Simulation summary

compound, symmetry, functional, result
lanthanum bismuth oxide La2Bi4O9, #5, DFT (r2SCAN), elastic tensor component C46 5.8 GPa
calcium zinc fluoride CaZn3F8, #8, DFT (r2SCAN), elastic tensor component C44 22.9 GPa; elastic tensor component C55 23.6 GPa; elastic tensor component C66 22.7 GPa; elastic tensor component C15 3.9 GPa; elastic tensor component C25 10.3 GPa; elastic tensor component C35 3.2 GPa
SiP2Se6, #146, r²SCAN+rVV10 and r²SCAN, elastic tensor component C11 87.8 GPa; elastic tensor component C12 24.1 GPa; elastic tensor component C13 1.2 GPa; elastic tensor component C33 33.4 GPa; elastic tensor component C44 6.8 GPa; elastic tensor component C14 -0.8 GPa
copper phosphide Cu3P11, #8, DFT (r2SCAN), elastic tensor component C11 125 GPa; elastic tensor component C12 36.7 GPa; elastic tensor component C13 47.5 GPa; elastic tensor component C22 169 GPa; elastic tensor component C23 24.1 GPa; elastic tensor component C33 154 GPa